First-principles data

According to r2SCAN+rVV10, trimethylgallium adsorbed on a full inhibitor layer of butanethiol (bound by BuSH → C4H9S* + ½ H2; 5.6 per nm²), less one molecule per cell, on clean TiN (100) facet (cell footprint 1.78 nm²) (remark: the reference layer relaxed to a lower form) has a shortest distance from the molecule's Ga to an inhibitor's H of 2.71 Å, a height of the precursor's Ga above the undisturbed layer's top heavy atom of 1.7 Å and a net Bader charge of the adsorbed molecule of 0.00 e.